DFT results

rhombohedral BaTiO3 in R3m, In on Ba's site | DD-RSH-CAM | minimum In–O interatomic distance in charge state +1: 2.13 Å | off-center displacement of In (charge state +1): 0.77 Å | minimum In–O interatomic distance in charge state 0: 2.23 Å | off-center displacement of In (charge state 0): 0.55 Å | minimum In–O interatomic distance in charge state -1: 2.70 Å | off-center displacement of In (charge state -1): 0.12 Å
isolated V atom on substrate-free 1T-SnS₂ single layer with a cross-layer S vacancy pair on nearest-neighbour top and bottom sites | RPBE on r²SCAN+rVV10 geometries (remark: not checked against measurements; may not be converged; assumes that the spin changes freely; a lower state that displaces an atom of the sheet isn't counted) | barrier to cross the sheet from its most stable binding site: 1.51 eV
amorphous Al₂O₃ with 7.2×10¹⁴ OH/cm², reaction SiH3Cl → SiH3* + Cl*, slab cell with a surface area of 1.11 nm² | r²SCAN+rVV10 (remark: one patch of a glass that a learned potential made; the slab has a lower form) | Bader net atomic charge of the reacting Al at the saddle point: 2.59 e | Bader net atomic charge of the reacting O at the saddle point: -1.49 e | Bader net atomic charge of the reacting Si at the saddle point: 2.89 e | Bader net atomic charge of the reacting Cl at the saddle point: -0.79 e
clean copper (111) surface, reaction [C2H5S]* + HfCl4 → Cl* + [C2H5S]HfCl3 at a full inhibitor layer of ethanethiol (bound by EtSH → C2H5S* + ½ H2; 6.1 per nm²), slab cell with a surface area of 1.48 nm² | rev-vdW-DF2//r²SCAN+rVV10 (remark: not checked against measurements; a lower path may exist; the top may be a constrained point on the way into the layer) | ETS − E(separated reactants): 1.05 eV